{"formula": "bismuth sulfide", "case": "freestanding sheet, constrained to the Bi₂Se₃ lattice", "xc": "HSE06@PBE", "ionization potential [eV]": 7.0}
{"formula": "cubic strontium titanate", "case": "uniaxially strained by -2.4% along [110]", "xc": "GW (G0W0 from LDA)", "calculated band gap [eV]": 3.3, "experiment": "unstrained SrTiO3 (Pm-3m): band gap 3.2 eV (bulk)"}
{"formula": "Ga3Al4As7", "sg": "R3m", "case": "R3m order with 29% unlike pairs", "xc": "HSE06 hybrid DFT", "calculated band gap [eV]": 1.6}
{"formula": "zircon thorium germanate", "case": "uniaxially strained by -3% along [100]", "xc": "r2SCAN meta-GGA", "static permittivity": 13}
{"formula": "gallium(II) sulfide", "case": "freestanding sheet", "xc": "HSE06@PBE", "calculated smallest direct gap [eV]": 3.625}
{"formula": "PtCuGa2", "sg": "P4/mmm", "xc": "PET-OMat-S (machine-learned potential)", "energy of formation [eV per atom]": -0.3}
{"formula": "LiH", "sg": "Fm-3m", "xc": "GW (G0W0 from PBEsol)", "calculated band gap [eV]": 4.7}
{"formula": "Ag4VO4", "sg": "I-4", "case": "+1% biaxial strain in the (100) plane, other dimensions held", "xc": "DFT (PBE)", "remark": "doubtful", "density of states within about 0.2 eV of the Fermi level [states/eV per atom]": 0.195}
{"formula": "2H-tungsten diselenide", "case": "+2% (0001) biaxial strain, out-of-plane dimension fixed", "xc": "GFN1-xTB (tight binding)", "energy relative to the unstrained cell [meV/atom]": 9.283, "mean in-plane stress, positive in tension [GPa]": 3.796}
{"formula": "potassium magnesium fluoride fluoroperovskite", "case": "+1.2% (001) biaxial strain", "xc": "DFT (PBE)", "density [g/cm³]": 2.969, "mean distance to the nearest neighbour [Å]": 2.196, "shortest distance from Mg to its first shell of neighbours [Å]": 2.008, "longest distance from Mg to its first shell of neighbours [Å]": 2.047, "strain normal to the (001) plane [%]": -0.736, "experiment": "unstrained KMgF3 (cubic perovskite, Pm-3m): density 3.188 g/cm³ (293 K, X-ray density)"}
{"formula": "CdZnGa4O8", "sg": "C2/m", "xc": "HSE06@PBE", "calculated band gap [eV]": 2.3}
{"formula": "Sb4Al2P3As3", "sg": "P3m1", "xc": "SevenNet-l3i5 (machine-learned potential)", "energy of formation [eV per atom]": -0.1}
{"formula": "magnesium metastannate", "sg": "Pca2₁", "xc": "DFT (PBEsol)", "volume [Å³ per atom]": 11}
{"formula": "FeGeSi", "sg": "Ima2", "xc": "PET-OMat-S (machine-learned potential)", "remark": "without LO-TO splitting", "top optical phonon [cm⁻¹]": 347}
{"formula": "Mg4SnGe", "sg": "P4/mmm", "xc": "SevenNet-l3i5 (machine-learned potential)", "energy of formation [eV per atom]": -0.2}
{"formula": "CdHgSe2", "sg": "R3m", "xc": "DFT (PBEsol)", "density [g/cm³]": 6.829, "mean distance to the nearest neighbour [Å]": 2.646, "lattice constant a [Å]": 4.331, "lattice constant c [Å]": 21.15, "shortest distance from Hg to another atom [Å]": 2.656}
{"formula": "InGa2AlSb4", "sg": "Pmm2", "case": "-1.5% biaxial strain in the (100) plane", "xc": "PW91", "calculated band gap [eV]": 0.2}
{"formula": "CoGe₂NiSi₂", "sg": "R3̄m", "case": "+1.12% [11̄00]/[0001] shear strain", "xc": "PET-OMat-S (machine-learned potential)", "energy relative to the unstrained cell [meV/atom]": 0.230, "shear stress [GPa]": 0.455}
{"formula": "InN₃ScY", "sg": "P3m1", "xc": "r2SCAN meta-GGA", "bulk modulus [GPa]": 186}
{"formula": "HfN₅Zr₄", "sg": "I4/m", "case": "+2.4% (100) biaxial strain", "xc": "revPBE", "volume [Å³ per atom]": 13}
{"formula": "indium monosulfide", "sg": "C2/m", "xc": "PET-OMat-S (machine-learned potential)", "remark": "doubtful: it includes the strain energy of another functional's geometry", "energy of formation [eV per atom]": -0.5, "experiment": "InS (Pnnm): formation enthalpy -138.1 kJ/mol (298.15 K)"}
{"formula": "AlInN₂", "sg": "P3m1", "case": "-1% (0001) biaxial strain", "xc": "DFT-LDA", "energy relative to the unstrained cell [meV/atom]": 2.617, "mean in-plane stress, positive in tension [GPa]": -3.378}
{"formula": "Mo₂SSe₃", "sg": "P3̄m1", "case": "P3̄m1 ordered phase, 20% dissimilar pairs", "xc": "PET-OMAD-S+D3(BJ) (machine-learned potential)", "energy of formation [eV per atom]": -0.8}
{"formula": "Li₂NbO₆Ta", "sg": "R3", "case": "-2.25% (112̄0) biaxial strain, out-of-plane dimension fixed", "xc": "DFT (PBEsol)", "calculated smallest direct gap [eV]": 3.636}